The reaction Si-C + HF → Si-F + H-C of one molecule with one Si-C bond in organosilicate glass (SiCOH) with 25% of the bridging O atoms replaced by CH₂ (Si₃₂C₁₆O₄₈H₃₂ supercell) (one bond chosen for product stability, 1.87 Å long, coordination 2 O + 2 C at the attacked Si and 2 H + 2 Si at the leaving C, angles to the bond at that C 107°, 111°, 116°) was studied in r2SCAN+rVV10 (remark: this method missed its lab check on reaction energies; the glass is a bond-switching model), where its reaction free energy ΔG (T = 25 °C, p = 1 bar for each gas) equals -1.20 eV, its reaction free energy ΔG (T = 400 °C, p = 1 bar for each gas) equals -0.65 eV and its reaction free energy ΔG (T = 900 °C, p = 1 bar for each gas) equals 0.06 eV.